First-principles data

- α-cristobalite SiO$_{2}$(101) with 4.9 Q³ silanols/nm², C atom (in C10H25HfN2O; bonded to 2 H, N and C; one of 2 alike) of the adsorbed product of the step O-Hf(NEtMe)3* + tBuOH → O-Hf(NEtMe)2(OtBu)* + HNEtMe (earlier: Hf(NEtMe)4 binds at O-H and loses NEtMe as HNEtMe), areal coverage of 0.61 per square nanometer: PBEsol ΔSCF on r²SCAN+rVV10 geometries (remark: its lab check passed, but had no case like this; the product may have lower forms) C 1s XPS binding energy referred to the vacuum level of the surface before adsorption and calibrated to a single measured peak 290.56 eV
- bare ($\bar{1}$11) surface of the monoclinic polymorph of HfO$_{2}$, ordered monolayer of the thiol C7H8S (R-SH → RS* + H*, R = benzyl, H* on a surface anion), surface density 4.58 molecules per nm², 2 in each cell: optB88-vdW on rev-vdW-DF2 geometries (remark: this kind of calculation missed its lab check; such changes were mostly too negative; protons moved, so the layer isn't quite the equation's product) vacuum level shift ΔE$_{vac}$ on coating, excluding band bending -0.82 eV
- an O vacancy in amorphous InGaZnO4 (cooled at 3 K/ps): DD-PBE0 (remark: a learned potential made the glass; not checked against measurements; leaves out sites that trap nothing; some of its traps are shallow in r2SCAN, and may ionise in a larger cell) site-to-site variation (standard deviation) of the +2/0 defect level 0.45 eV, σ of ε(+2/0) over sites, after any downhill hop at each charge 0.34 eV, σ of the (+2/0) transition level over sites, same site for both charge states 0.40 eV
- Si (space group Fd$\bar{3}$m, #227), shear displacement of 1/6[11$\bar{2}$] across the (111) slip plane, glide set, ε$_{zz}$ = +3% with z normal to the slip plane, energies as enthalpies at the resulting constant σ$_{zz}$: LDA on r²SCAN geometries (remark: not checked against measurements) γ$_{us}$ (normal relaxation only) 1619 mJ/m², γ-surface energy at the full slip vector, atoms relaxed only perpendicular to the slip plane 19.3 mJ/m²
- Mo (110), bare, reaction MoO2(acac)2 → MoO(acac)2* + O* (MoO2(acac)2 = bis(acetylacetonato)dioxomolybdenum) at a full inhibitor layer of butanethiol (bound by BuSH → C4H9S* + ½ H2; 5.9 per nm²), 1.54 nm² periodic slab, gas held at 10 Pa: transition-state theory on r²SCAN+rVV10 (remark: not checked against measurements; from a constrained structure, not a true saddle; with estimated vibrations) log10 of the pre-exponential factor for the reaction from the adsorbed state in s⁻¹ at 250 °C 9.4, lg(k/s⁻¹) for the reaction starting from the adsorbed state, 250 °C -44.5
- a-Al$_{2}$O$_{3}$ surface at a coverage of 7.2 OH/nm², band of the symmetric C-H stretch of CH3 bonded to Si (3 modes per cell) at the reacting site after the step O-H* + SiMe3(NMe2) → O-SiMe3* + HNMe2, supercell cross-section 1.1 nm²: r²SCAN+rVV10 (remark: such values missed their lab check in r2SCAN+rVV10; one small patch, and a learned potential made the glass; the product may have lower forms) lowest harmonic frequency in the band 2997 cm^-1, harmonic frequency ω of the band's highest-frequency mode 3008 cm^-1, harmonic IR band position for out-of-plane polarization 3007 cm^-1, IR frequency in the harmonic approximation, with the E-field along the surface 3001 cm^-1